Simulation summary

* H-modified Mo(110) (21.5 H nm⁻² added to the bare surface), recoil ejection of Mo from the surface, outward normal kick, Mo site with 10 Mo-Mo and 4 Mo-H bonds to the surface, 1.17 Å down from the uppermost atom, 0.84 nm² surface cell at 0 K: r²SCAN molecular dynamics (remark: this method missed its lab check on differences between elements' cohesive energies; it probably has to squeeze past another atom; from the kinematics of one elastic head-on hit from behind, so not a sputtering threshold) minimum He ion energy needed to transfer the threshold recoil energy 64.2 eV, minimum Ne ion energy needed to transfer the threshold recoil energy 17.2 eV, minimum Ar ion energy needed to transfer the threshold recoil energy 11.9 eV, minimum Kr ion energy needed to transfer the threshold recoil energy 9.91 eV, minimum Xe ion energy needed to transfer the threshold recoil energy 10.1 eV, minimum electron kinetic energy needed to reach the recoil threshold 327 keV
* initially clean TiN(100) with 8.4 O atoms added per nm², recoil ejection of N from the surface, momentum imparted along the outward normal to N lying 2.26 Å below the uppermost atom and held to the surface by 3 N-Ti bonds, 0.71 nm² surface cell at 0 K: r²SCAN molecular dynamics (remark: not checked against measurements; from the kinematics of one elastic head-on hit from behind, so not a sputtering threshold) minimum He ion energy needed to transfer the threshold recoil energy 14.3 eV, minimum Ne ion energy needed to transfer the threshold recoil energy 10.2 eV, minimum Ar ion energy needed to transfer the threshold recoil energy 12.8 eV, minimum Kr ion energy needed to transfer the threshold recoil energy 20.1 eV, minimum Xe ion energy needed to transfer the threshold recoil energy 28.3 eV, minimum electron kinetic energy needed to reach the recoil threshold 59.5 keV